With transition-state theory on HSE06-D3(BJ)//r2SCAN+rVV10, we obtain for the reaction O-H* + Ru(EtCp)2 → O-Ru(EtCp)* + EtCpH (Ru(EtCp)2 = bis(ethylcyclopentadienyl)ruthenium) at a full inhibitor layer of bis(dimethylamino)dimethylsilane (bound by SiMe2(NMe2)2 + H* → SiC4H12N* + C2H7N; 0.7 per nm²) on methylated a-SiO2 representing SiOCH, with surface densities of 2.8 nm⁻² for Si-CH3 and 1.4 nm⁻² for OH (1.45 nm² cell, gas at 10 Pa) (remark: not checked against measurements; one patch of a glass that a learned potential made; the slab may have a lower form; with estimated vibrations) an E_A (Arrhenius) for volatile product desorption at 250 °C of 1.18 eV and a lg(k_des/s⁻¹) for gaseous product desorption, T = 250 °C of 7.8.